Calculated properties

With HSE06 on r2SCAN geometries, we obtain for a Zn atom (neighbours O at 1.91, 1.91, 1.93 and 2.09 Å; nearest metal Zn at 2.87 Å; 2.53 Å from the defect) at interstitial H (charge 0; as H on metal; nearest metals Zn at 1.8 Å, In at 2.4 Å, Zn at 2.5 Å, In at 2.9 Å and Ga at 3.2 Å) in amorphous InGaZnO4 of low density (5.53 g/cm³) (remark: a learned potential made the glass; the isotropic part lacks core polarization; this form is never the stable one in HSE06) a ⁶⁷Zn Fermi contact coupling constant of -7.7 MHz, a ⁶⁷Zn HFC tensor principal value of least magnitude of -7.3 MHz, an intermediate-magnitude principal component of the zinc-67 hyperfine interaction of -7.8 MHz and a largest-magnitude principal value of the ⁶⁷Zn hyperfine tensor of -8.0 MHz.
With LAK on r2SCAN geometries, we obtain for a Zn atom (neighbours O at 1.87, 1.94, 2.00 and 2.10 Å; nearest metal Zn at 2.83 Å; 3.14 Å from the defect) at interstitial H (charge 0; as H on metal; nearest metals Zn at 1.7 Å, Zn at 2.0 Å, Zn at 2.0 Å, Zn at 2.7 Å and Zn at 3.1 Å) in a-In-Zn-O (cation ratio In:Zn = 1:3) (remark: a learned potential made the glass; the structure isn't a minimum in HSE06; the isotropic part lacks core polarization; this form is never the stable one in HSE06) a ⁶⁷Zn Fermi contact coupling constant of -7.2 MHz, a ⁶⁷Zn HFC tensor principal value of least magnitude of -6.3 MHz, an intermediate-magnitude principal component of the zinc-67 hyperfine interaction of -7.2 MHz and a largest-magnitude principal value of the ⁶⁷Zn hyperfine tensor of -8.0 MHz.
Calculations on a Zn atom (neighbours O at 1.94, 1.99, 2.02 and 2.02 Å; nearest metal Zn at 2.89 Å; 4.64 Å from the defect) at an O vacancy (charge +1; the missing O was bonded to 2 Ga and 1 Zn; nearest metals Ga at 1.5 Å, Zn at 2.3 Å, Ga at 2.4 Å, Ga at 3.0 Å and Ga at 3.1 Å) in a-Ga-Zn-O (cation ratio Ga:Zn = 2:1) with r2SCAN (remark: not checked against measurements; a learned potential made the glass; the isotropic part lacks core polarization; this form is never the stable one in HSE06) yield a ⁶⁷Zn Fermi contact coupling constant of 12.6 MHz, a ⁶⁷Zn HFC tensor principal value of least magnitude of 11.8 MHz, an intermediate-magnitude principal component of the zinc-67 hyperfine interaction of 12.4 MHz and a largest-magnitude principal value of the ⁶⁷Zn hyperfine tensor of 13.6 MHz.
With LAK on r2SCAN geometries, we obtain for a Zn atom (neighbours O at 1.92, 1.93 and 1.97 Å; nearest metal Zn at 2.61 Å; 1.98 Å from the defect) at an O vacancy (charge +1; the missing O was bonded to 1 In, 1 Ga and 2 Zn; nearest metals Zn at 1.7 Å, Zn at 2.0 Å, In at 2.3 Å, Ga at 2.9 Å and Ga at 3.7 Å) in amorphous In-Ga-Zn oxide (In:Ga:Zn = 1:1:2) (remark: not checked against measurements; a learned potential made the glass; the isotropic part lacks core polarization; this form is never the stable one in HSE06) a ⁶⁷Zn Fermi contact coupling constant of 125 MHz, a ⁶⁷Zn HFC tensor principal value of least magnitude of 114 MHz, an intermediate-magnitude principal component of the zinc-67 hyperfine interaction of 117 MHz and a largest-magnitude principal value of the ⁶⁷Zn hyperfine tensor of 145 MHz.
Calculations on a Zn atom (neighbours O at 1.88, 1.96, 2.09 and 2.15 Å; nearest metal Zn at 2.66 Å; 4.24 Å from the defect) at interstitial H (charge 0; as H on metal; nearest metals Zn at 1.7 Å, Zn at 1.8 Å, Zn at 2.4 Å, Zn at 2.7 Å and Zn at 3.4 Å) in a-Ga-Zn-O (cation ratio Ga:Zn = 1:5) with r2SCAN (remark: a learned potential made the glass; the structure isn't a minimum in HSE06; the isotropic part lacks core polarization; this form is never the stable one in HSE06) yield a ⁶⁷Zn Fermi contact coupling constant of -7.8 MHz, a ⁶⁷Zn HFC tensor principal value of least magnitude of -4.8 MHz, an intermediate-magnitude principal component of the zinc-67 hyperfine interaction of -8.4 MHz and a largest-magnitude principal value of the ⁶⁷Zn hyperfine tensor of -10.2 MHz.
With LAK on r2SCAN geometries, we obtain for a Zn atom (neighbours O at 1.97, 2.04 and 2.06 Å; nearest metal Zn at 2.74 Å; 1.7 Å from the defect) with the most spin in its sphere at an O vacancy (charge +1; the missing O was bonded to 1 In and 3 Zn; nearest metals Zn at 1.7 Å, Zn at 1.7 Å, Zn at 1.9 Å, In at 2.4 Å and Ga at 3.6 Å) in non-crystalline In–Ga–Zn oxide with [In]:[Ga]:[Zn] = 1:1:4 (remark: not checked against measurements; a learned potential made the glass; the isotropic part lacks core polarization; this form is never the stable one in HSE06) a ⁶⁷Zn Fermi contact coupling constant of 287 MHz, a ⁶⁷Zn HFC tensor principal value of least magnitude of 278 MHz, an intermediate-magnitude principal component of the zinc-67 hyperfine interaction of 279 MHz and a largest-magnitude principal value of the ⁶⁷Zn hyperfine tensor of 303 MHz.
Calculations on a Zn atom (neighbours O at 1.92, 1.93 and 1.93 Å; nearest metal Zn at 2.91 Å; 2.05 Å from the defect) at an O vacancy (charge +1; the missing O was bonded to 4 Zn; nearest metals Zn at 1.8 Å, Zn at 2.0 Å, Zn at 2.1 Å, Ga at 2.9 Å and Zn at 3.0 Å) in a-Ga-Zn-O (cation ratio Ga:Zn = 1:2) with r2SCAN (remark: not checked against measurements; a learned potential made the glass; the isotropic part lacks core polarization; this form is never the stable one in HSE06) yield a ⁶⁷Zn Fermi contact coupling constant of 59.5 MHz, a ⁶⁷Zn HFC tensor principal value of least magnitude of 55.6 MHz, an intermediate-magnitude principal component of the zinc-67 hyperfine interaction of 56.3 MHz and a largest-magnitude principal value of the ⁶⁷Zn hyperfine tensor of 66.4 MHz.
With r2SCAN, we obtain for a Zn atom (neighbours O at 1.92, 1.92, 1.96 and 2.00 Å; nearest metal Zn at 2.80 Å; 2.57 Å from the defect) at an O vacancy (charge +1; the missing O was bonded to 2 In, 1 Ga and 1 Zn; nearest metals In at 1.7 Å, Ga at 1.8 Å, Zn at 2.6 Å, In at 2.6 Å and Ga at 3.7 Å) in amorphous In-Ga-Zn oxide (In:Ga:Zn = 1:3:2) (remark: not checked against measurements; a learned potential made the glass; the isotropic part lacks core polarization; this form is never the stable one in HSE06) a ⁶⁷Zn Fermi contact coupling constant of -9.7 MHz, a ⁶⁷Zn HFC tensor principal value of least magnitude of -8.6 MHz, an intermediate-magnitude principal component of the zinc-67 hyperfine interaction of -9.8 MHz and a largest-magnitude principal value of the ⁶⁷Zn hyperfine tensor of -10.7 MHz.
With r2SCAN, we obtain for a Zn atom (neighbours O at 1.87, 1.91, 1.94 and 2.07 Å; H at 1.76 Å; nearest metal Zn at 2.79 Å; 1.76 Å from the defect) at interstitial H (charge 0; as H on metal; nearest metals Zn at 1.6 Å, Zn at 1.8 Å, Zn at 2.4 Å, Zn at 3.2 Å and Zn at 3.3 Å) in non-crystalline In–Ga–Zn oxide with [In]:[Ga]:[Zn] = 5:1:6 (remark: a learned potential made the glass; the structure isn't a minimum in HSE06; the isotropic part lacks core polarization; this form is never the stable one in HSE06) a ⁶⁷Zn Fermi contact coupling constant of -56.3 MHz, a ⁶⁷Zn HFC tensor principal value of least magnitude of -30.7 MHz, an intermediate-magnitude principal component of the zinc-67 hyperfine interaction of -56.4 MHz and a largest-magnitude principal value of the ⁶⁷Zn hyperfine tensor of -81.7 MHz.
With r2SCAN, we obtain for a Zn atom (neighbours O at 1.88, 1.91, 1.95 and 2.32 Å; nearest metal Ga at 2.95 Å; 4.86 Å from the defect) at an O vacancy holding one H (charge 0; as H on metal; the missing O was bonded to 1 Ga and 3 Zn; nearest metals Ga at 1.8 Å, Zn at 2.0 Å, Zn at 2.0 Å, Zn at 2.6 Å and In at 3.3 Å) in non-crystalline In–Ga–Zn oxide with [In]:[Ga]:[Zn] = 1:3:6 (remark: not checked against measurements; a learned potential made the glass; the isotropic part lacks core polarization; this form is never the stable one in HSE06) a ⁶⁷Zn Fermi contact coupling constant of 9.5 MHz, a ⁶⁷Zn HFC tensor principal value of least magnitude of 9.2 MHz, an intermediate-magnitude principal component of the zinc-67 hyperfine interaction of 9.3 MHz and a largest-magnitude principal value of the ⁶⁷Zn hyperfine tensor of 10.2 MHz.
With LAK on r2SCAN geometries, we obtain for a Zn atom (neighbours O at 1.91, 1.96 and 1.97 Å; nearest metal Zn at 2.85 Å; 2.38 Å from the defect) at an O vacancy holding one H (charge 0; as H on metal; the missing O was bonded to 1 Ga and 3 Zn; nearest metals Ga at 1.9 Å, Zn at 2.4 Å, Zn at 2.6 Å, Ga at 2.8 Å and Zn at 2.9 Å) in amorphous Ga-Zn oxide (Ga:Zn = 1:1) (remark: not checked against measurements; a learned potential made the glass; the isotropic part lacks core polarization; this form is never the stable one in HSE06) a ⁶⁷Zn Fermi contact coupling constant of 131 MHz, a ⁶⁷Zn HFC tensor principal value of least magnitude of 121 MHz, an intermediate-magnitude principal component of the zinc-67 hyperfine interaction of 124 MHz and a largest-magnitude principal value of the ⁶⁷Zn hyperfine tensor of 147 MHz.